DFT results

Compound	Symmetry	Case	Functional	Remark	Result
ZrSi2	Cmcm	free-standing 0.55 nm thick (001) film, 3 atomic layers	RPBE on rescaled r2SCAN geometries	-	density of states at the Fermi level 0.499 states/(eV atom)
cubic CoSi	P2$_{1}$3, No. 198	randomly located nitrogen interstitial defects (N_i), 12.0 per 100 host sites, ferromagnetic initial configuration	LDA on PBEsol geometries	not fully relaxed	density of states at the Fermi level 0.40 states/(eV atom)
cubic Al$_{3}$Sc	Pm$\bar{3}$m, No. 221	randomly located fluorine interstitial defects (F_i), N$_{defects}$/N$_{sites}$ = 12.0/100	r2SCAN on PBEsol geometries	the interstitials may not be on their most stable site; not fully relaxed	density of states at the Fermi level 0.34 states/(eV atom)
orthorhombic NiSi	Pnma, No. 62	Sb randomly substituted for Si, 24% of Si sites, equivalent to 12.0 per 100 total lattice sites	PBEsol	a cell changed shape, which a film might not allow	density of states at the Fermi level 0.38 states/(eV atom)
W	Im-3m	randomly placed Cr atoms on W sites, 6.0 per 100 lattice sites	LDA on PBEsol geometries	-	density of states at the Fermi level 0.50 states/(eV atom)
cubic Co	Fm$\bar{3}$m, No. 225	free-standing [110] NW (diameter 0.99 nm), 18-atom repeat unit	PBEsol	a lower magnetic state may have been missed	density of states at the Fermi level 1.07 states/(eV atom)
cubic NiAl	Pm$\bar{3}$m, No. 221	Mo randomly substituted for Ni, 12% of Ni sites, equivalent to 6.1 per 100 total lattice sites	PBEsol	-	density of states at the Fermi level 0.46 states/(eV atom)
tetragonal NbAs	I4$_{1}$md, No. 109	freestanding 1.13 nm thick membrane with (112) surface orientation, made, thickness: 10 atomic layers, termination: asymmetric (Nb on top), adsorbate: F (ordered, top side only), coverage: 3.2 atoms/nm²	PBEsol on rescaled r2SCAN geometries	functionals differ widely on its moments	density of states at the Fermi level (per atom of the conductor) 0.621 states/(eV atom)
Ta2Si	I4/mcm	free-standing 0.49 nm diameter [001] nanowire, 6 atoms per repeat, as Ta4Si2	PBEsol + non-self-consistent spin-orbit coupling on rescaled r2SCAN geometries	run without spin, though it may be magnetic	density of states at the Fermi level 0.912 states/(eV atom)
trigonal Cu$_{2}$Al$_{3}$	P$\bar{3}$m1, No. 164	free-standing [10$\bar{1}$0] NW (diameter 0.99 nm), Al$_{22}$Cu$_{16}$ per period, 38 atoms in total	r2SCAN	magnetic here, unlike the bulk, perhaps spuriously; another spin state competes	density of states at the Fermi level 0.307 states/(eV atom)
orthorhombic TiSi$_{2}$	Fddd, No. 70	Ni randomly substituted for Ti, 36% of Ti sites, equivalent to 11.9 per 100 total lattice sites	LDA on PBEsol geometries	-	density of states at the Fermi level 0.39 states/(eV atom)
cubic Ir	Fm$\bar{3}$m, No. 225	Ta randomly substituted for Ir, N$_{defects}$/N$_{sites}$ = 12.0/100	PBEsol	-	density of states at the Fermi level 0.80 states/(eV atom)
cubic Ni$_{3}$Al	Pm$\bar{3}$m, No. 221	randomly distributed Al vacancies, 12% Al-site defects, equivalent to 2.9 in every 100 lattice sites, spins initialized ferromagnetically	LDA on PBEsol geometries	any ferromagnetism of this host is weak, and may not be real	density of states at the Fermi level 1.1 states/(eV atom)
Cu	Fm-3m	randomly placed S atoms on Cu sites, 12.0 per 100 lattice sites	PBEsol	-	density of states at the Fermi level 0.27 states/(eV atom)
Cu3Al	Pmmn	free-standing 0.98 nm diameter [001] nanowire, with the a axis shorter than b, 28 atoms per repeat, as Al7Cu21	r2SCAN	-	density of states at the Fermi level 0.262 states/(eV atom)
cubic Mo	Im$\bar{3}$m, No. 229	Cu randomly substituted for Mo, N$_{defects}$/N$_{sites}$ = 12.0/100	LDA on PBEsol geometries	-	density of states at the Fermi level 0.67 states/(eV atom)